formula  symmetry  method  result
La8ZnIn3  Cmc2_1  r2SCAN  electrons per atom (filled shells, La 5d) 2.3; band centre from the Fermi level (filled shells, La 5d) -1.32 eV; electrons per atom (filled shells, La 4f) 0.1; band centre from the Fermi level (filled shells, La 4f) -0.86 eV; electrons per atom (filled shells, Zn 3d) 9.9; band centre from the Fermi level (filled shells, Zn 3d) -7.20 eV
Tl2InSe3  C2/c  r2SCAN+rVV10  electrons per atom (filled shells, Se 4p) 4.4; band centre from the Fermi level (filled shells, Se 4p) -2.57 eV
Ba5Ge2Si  I4/mcm  r2SCAN  electrons per atom (filled shells, Si 3p) 4.2; band centre from the Fermi level (filled shells, Si 3p) -1.04 eV
TlSbBr4  C2/c  r2SCAN+rVV10  electrons per atom (filled shells, Tl 6s) 2.0; band centre from the valence band top (filled shells, Tl 6s) -3.33 eV; electrons per atom (filled shells, Tl 6p) 0.8; electrons per atom (filled shells, Sb 5s) 1.9; band centre from the valence band top (filled shells, Sb 5s) -7.76 eV; electrons per atom (filled shells, Sb 5p) 2.2
Pd5GeAs  P4/mmm  r2SCAN  electrons per atom (filled shells, As 4s) 1.6; band centre from the Fermi level (filled shells, As 4s) -12.68 eV; electrons per atom (filled shells, As 4p) 3.5; band centre from the Fermi level (filled shells, As 4p) -5.17 eV
Ca2MnO4  Pbam  r2SCAN+U  electrons per atom (filled shells, Mn 3d) 4.8; band centre from the valence band top (filled shells, Mn 3d) -3.47 eV; electrons per atom (filled shells, O 2p) 5.2; band centre from the valence band top (filled shells, O 2p) -1.87 eV
RbAu(N3)4  C2/c  r2SCAN  electrons per atom (filled shells, Rb 4p) 6.0; band centre from the valence band top (filled shells, Rb 4p) -9.06 eV; electrons per atom (filled shells, Au 5d) 9.1; band centre from the valence band top (filled shells, Au 5d) -4.00 eV; electrons per atom (filled shells, N 2p) 3.2; band centre from the valence band top (filled shells, N 2p) -4.65 eV
ScNi4Si2  P42/mnm  r2SCAN  electrons per atom (filled shells, Sc 3d) 2.0; band centre from the Fermi level (filled shells, Sc 3d) -2.57 eV; electrons per atom (filled shells, Ni 3d) 8.9; band centre from the Fermi level (filled shells, Ni 3d) -2.31 eV; electrons per atom (filled shells, Si 3p) 3.2; band centre from the Fermi level (filled shells, Si 3p) -4.15 eV
La4SnSbTe2  P2/m  r2SCAN+rVV10  electrons per atom (filled shells, Sn 5p) 3.0; band centre from the Fermi level (filled shells, Sn 5p) -1.30 eV; electrons per atom (filled shells, Sb 5s) 1.5; band centre from the Fermi level (filled shells, Sb 5s) -9.17 eV; electrons per atom (filled shells, Sb 5p) 3.7; band centre from the Fermi level (filled shells, Sb 5p) -2.31 eV
La2Au3SnGe4  P-4m2  r2SCAN  electrons per atom (filled shells, La 5d) 2.1; band centre from the Fermi level (filled shells, La 5d) -3.08 eV; electrons per atom (filled shells, La 4f) 0.2; band centre from the Fermi level (filled shells, La 4f) -1.69 eV; electrons per atom (filled shells, Au 5d) 9.5; band centre from the Fermi level (filled shells, Au 5d) -5.62 eV
KCdGeP2  P-1  r2SCAN+rVV10  electrons per atom (filled shells, K 3p) 6.0; band centre from the valence band top (filled shells, K 3p) -14.20 eV; electrons per atom (filled shells, Cd 4d) 10; band centre from the valence band top (filled shells, Cd 4d) -8.59 eV; electrons per atom (filled shells, Ge 4s) 1.3; band centre from the valence band top (filled shells, Ge 4s) -9.16 eV
RbCu2H3Se2O10  C2/m  r2SCAN+U  electrons per atom (filled shells, Rb 4p) 6.0; band centre from the valence band top (filled shells, Rb 4p) -7.93 eV; electrons per atom (filled shells, Cu 3d) 9.2; band centre from the valence band top (filled shells, Cu 3d) -3.22 eV; electrons per atom (filled shells, H 1s) 0.3; band centre from the valence band top (filled shells, H 1s) -6.99 eV
OsC4O4Cl2  C2/c  r2SCAN+rVV10  electrons per atom (filled shells, Os 5d) 6.6; band centre from the valence band top (filled shells, Os 5d) -3.26 eV; electrons per atom (filled shells, C 2p) 2.1; band centre from the valence band top (filled shells, C 2p) -6.01 eV; electrons per atom (filled shells, O 2p) 4.3; band centre from the valence band top (filled shells, O 2p) -6.08 eV
RbC4O2N2H3S  C2/m  r2SCAN  electrons per atom (filled shells, N 2p) 3.7; band centre from the valence band top (filled shells, N 2p) -6.77 eV; electrons per atom (filled shells, H 1s) 0.6; band centre from the valence band top (filled shells, H 1s) -7.62 eV; electrons per atom (filled shells, S 3p) 4.5; band centre from the valence band top (filled shells, S 3p) -1.59 eV
C18H12CuIN6S2  P-1  r2SCAN+rVV10  electrons per atom (filled shells, H 1s) 0.6; band centre from the valence band top (filled shells, H 1s) -7.16 eV; electrons per atom (filled shells, S 3p) 3.8; band centre from the valence band top (filled shells, S 3p) -4.29 eV; electrons per atom (filled shells, I 5p) 5.6; band centre from the valence band top (filled shells, I 5p) -2.17 eV
BaLa2Ag3  P4/mmm  r2SCAN  electrons per atom (filled shells, Ag 4d) 9.8; band centre from the Fermi level (filled shells, Ag 4d) -5.01 eV
V2CrIr2CuAl2  P-4m2  r2SCAN  electrons per atom (filled shells, Cu 3d) 9.7; band centre from the Fermi level (filled shells, Cu 3d) -3.62 eV; electrons per atom (filled shells, Al 3p) 2.5; band centre from the Fermi level (filled shells, Al 3p) -4.16 eV
TlBi2O4Cl  P4/mmm  r2SCAN  electrons per atom (filled shells, Bi 6p) 1.4; band centre from the valence band top (filled shells, Bi 6p) -3.31 eV; electrons per atom (filled shells, Cl 3p) 5.6; band centre from the valence band top (filled shells, Cl 3p) -1.99 eV; electrons per atom (filled shells, O 2p) 4.9; band centre from the valence band top (filled shells, O 2p) -2.45 eV
SrRu2BP  I4mm  r2SCAN  electrons per atom (filled shells, Ru 4d) 7.5; band centre from the Fermi level (filled shells, Ru 4d) -2.97 eV; electrons per atom (filled shells, B 2p) 2.4; band centre from the Fermi level (filled shells, B 2p) -3.49 eV; electrons per atom (filled shells, P 3p) 3.6; band centre from the Fermi level (filled shells, P 3p) -4.62 eV
CuZnTi(PO4)3  R3c  r2SCAN  electrons per atom (filled shells, Cu 3d) 8.8; band centre from the valence band top (filled shells, Cu 3d) -3.56 eV; electrons per atom (filled shells, Zn 3d) 10; band centre from the valence band top (filled shells, Zn 3d) -4.44 eV; electrons per atom (filled shells, Ti 3d) 1.9; band centre from the valence band top (filled shells, Ti 3d) -4.21 eV
MgSb6S8I4  P-1  r2SCAN+rVV10  electrons per atom (filled shells, Sb 5s) 1.9; band centre from the valence band top (filled shells, Sb 5s) -8.07 eV; electrons per atom (filled shells, Sb 5p) 2.4; electrons per atom (filled shells, S 3p) 4.6; band centre from the valence band top (filled shells, S 3p) -2.63 eV; electrons per atom (filled shells, I 5p) 5.3
LaNiGaN  P4/nmm  r2SCAN  electrons per atom (filled shells, Ga 4s) 1.2; band centre from the Fermi level (filled shells, Ga 4s) -6.58 eV; electrons per atom (filled shells, Ga 4p) 2.0; band centre from the Fermi level (filled shells, Ga 4p) -2.94 eV; electrons per atom (filled shells, N 2p) 4.0; band centre from the Fermi level (filled shells, N 2p) -3.03 eV
Au5Ge  C2  r2SCAN  electrons per atom (filled shells, Au 5d) 9.7; band centre from the Fermi level (filled shells, Au 5d) -4.48 eV; electrons per atom (filled shells, Ge 4s) 1.8; band centre from the Fermi level (filled shells, Ge 4s) -8.10 eV; electrons per atom (filled shells, Ge 4p) 2.8; band centre from the Fermi level (filled shells, Ge 4p) -4.30 eV
Y8SnGe3Te4  R-3m  r2SCAN+rVV10  electrons per atom (filled shells, Ge 4s) 1.4; band centre from the Fermi level (filled shells, Ge 4s) -7.81 eV; electrons per atom (filled shells, Ge 4p) 3.3; band centre from the Fermi level (filled shells, Ge 4p) -1.36 eV; electrons per atom (filled shells, Te 5s) 1.7; band centre from the Fermi level (filled shells, Te 5s) -11.80 eV